[r2SCAN] Li2RhF7 (space group C2/c): net magnetic moment = 0.0 μB/atom
[r2SCAN+U] monoclinic LaBiNi₂O₆ (space group Pc): net magnetic moment = 0.0 μB/atom
[PBE] orthorhombic TmAlF₆ (space group Imma) (remark: 4f moments left out): net magnetic moment = 0.0 μB/atom
[r2SCAN] tetragonal Na₄Fe₂SiAs₄ (space group I4̄2m): net magnetic moment = 0.0 μB/atom